With optB86b-vdW on r2SCAN geometries, we obtain for dissolved Cd in ZrC (Fm-3m) (rich limits set by the pure elements or spontaneous vacancies, ignoring other compounds) (remark: not checked against measurements) an equilibrium activation energy for diffusion by the interstitial mechanism, relative to its most stable site (Zr-rich limit) of 7.06 eV and an equilibrium activation energy for diffusion by the interstitial mechanism, relative to its most stable site (C-rich limit) of 5.93 eV. Calculations on a Ga atom (bonded to 4 O; 2.63 Å from the defect) at an O vacancy (charge +2; the missing O was bonded to 3 Ga; nearest metals Ga at 1.9 Å, Ga at 2.6 Å, Ga at 2.8 Å, Ga at 3.0 Å and Ga at 3.0 Å) in amorphous Ga-Zn oxide (Ga:Zn = 5:1) with HSE06 on r2SCAN geometries (remark: such values missed their lab check; a learned potential made the glass; includes a lasting rearrangement of the glass) yield a nuclear quadrupole coupling constant C_Q of ⁷¹Ga of 25.7 MHz. Calculations on Rh dissolved in Nb2N (P-31m) (chemical potentials bounded by the elemental phases or spontaneous vacancy formation, competing compounds not considered) with RPBE on r2SCAN geometries (remark: not checked against measurements; a lower, disordered structure isn't counted; this route is in doubt) yield an equilibrium activation energy for diffusion by the interstitial mechanism, relative to its most stable site (Nb-rich limit) of 3.80 eV and an equilibrium activation energy for diffusion by the interstitial mechanism, relative to its most stable site (N-rich limit) of 5.02 eV. With DD-r2SCAN, we obtain for an arsenic-on-zinc substitution (As_Zn) in wurtzite ZnO (spin magnetic moments of 0 and 1 μB in charge states +3 and +2, respectively) (remark: one charge is never the lowest (negative U); such values missed their lab check) an E_opt (vertical), electron photoionization to the conduction band from charge +2 of 2.47 eV and a photon energy of vertical emission on hole capture at charge +2, if radiative of 0.88 eV. Calculations on an O atom (neighbours Ga at 1.87 Å (which has 4 O), Zn at 2.07 Å (5 O), In at 2.18 Å (5 O), In at 2.18 Å (6 O)) in amorphous In-Ga-Zn oxide (In:Ga:Zn = 10:1:1) (defect-free, quenched sample 5, 1 eV broadening, energy scale calibrated to ZnO's measured peak) with LAK with a full core hole on r2SCAN geometries (remark: not checked against measurements; a learned potential made the glass) yield a cross section at the 1st of 3 maxima in the O K-edge NEXAFS spectrum of 1.16 Mb, an O K-edge absorption cross section at the 2nd of 3 peaks of 0.38 Mb and an O K-edge XANES intensity at the top of peak 3 of 3 (as a cross section) of 0.40 Mb. Calculations on WC (P-6m2) (WC prototype, [0001] tensile loading, all other stresses zero) with r2SCAN meta-GGA (remark: past the first instability in r2SCAN) yield a bond distance r_W–C (bond with the largest elongation, ε_tensile = 30%) of 2.446 angstrom, a bond distance r_W–C (bond with the largest elongation, ε_tensile = 32.5%) of 2.469 angstrom and a bond distance r_W–C (bond with the largest elongation, ε_tensile = 35%) of 2.491 angstrom. Calculations on the aqueous cleavage of the Ge-Se bond of GeH2(OH)-SeGeH3 (a cluster model of GeSe) by acid hydrolysis with H3O⁺ (3 further explicit waters, etchant at 1 mol/L, an alternative to the lowest path found, associative path) with r2SCAN-D4/SMD//B3LYP-D4 (remark: this method missed its lab check; a structure keeps a stray imaginary mode; probably too high, as the hydronium must stay beside the bond) yield an effective activation Gibbs energy at 25 °C (maximum rise above the lowest preceding minimum, reactants included) of 93.4 kJ/mol. With r2SCAN meta-GGA, we obtain for t-phase ZrO2 (space group P42/nmc) with 6.25 cation% Ba and 12.5 cation% Nb (fully relaxed Zr26Nb4Ba2O64 supercell, one special quasi-random structure) (remark: not checked against measurements; the tetragonal cell is distorted, and is tetragonal only on average; the cell is held, and may deform if free) a mean optical dielectric constant of 5.03. Calculations on a magnesium-on-silicon substitution next to a silicon-on-carbon antisite defect (Mg_Si–Si_C) in 4H-SiC (4H polytype, charge +3, Cs symmetry, local vibrational mode: the highest of 4, mainly a stretch of C-Si, in a phonon gap) with r2SCAN meta-GGA (remark: its lab check passed, but had no case like this) yield a harmonic vibrational wavenumber of 697 cm^-1 and a harmonic frequency with the defect's ²⁸Si replaced by ³⁰Si of 695 cm^-1. With r2SCAN+rVV10, we obtain for P substituting for Mo at the coincidence interface of tetragonal MoSi2(110) with bilayer graphene (1 solute per 0.71 nm², 4:13 surface-cell coincidence, twist 13.9°, graphene strain 2.1% and 1.8%) (remark: not checked against measurements; an idealized interface, with no sites tried inside the graphene) an E_seg,FS (substitutional site in bulk MoSi2, solute on the MoSi2 fracture surface, negative if favourable) of -4.51 eV. Calculations on the reaction Al(CH3)* → Al* + CH3* on Al/Ir-terminated IrAl(110) precovered with 9.8 Al per nm² (periodic surface cell of 1.02 square nanometres) with r2SCAN+rVV10//rev-vdW-DF2 (remark: this method puts whole depositions too far uphill; an adsorbed state may be short-lived; the search may have missed a lower arrangement of the layer) yield a ΔE_r (each adsorbed species calculated separately) of -0.20 eV. Calculations on an In atom (bonded to 6 O; 3.93 Å from the defect) at an O vacancy (charge +2; the missing O was bonded to 1 In and 2 Zn; nearest metals Zn at 2.0 Å, In at 2.1 Å, Zn at 2.4 Å, Zn at 3.4 Å and Zn at 3.4 Å) in amorphous In-Zn oxide (In:Zn = 1:1) with r2SCAN meta-GGA (remark: not checked against measurements; a learned potential made the glass; includes a lasting rearrangement of the glass; without the cell's charged background, about 0.2 eV higher per unit of positive charge; with the core hole its sign may differ) yield an In 1s binding energy shift in the initial-state approximation, relative to the In mean in the pristine film of -0.27 eV and a defect-induced initial-state shift in the In 1s binding energy of the same atom of 0.15 eV.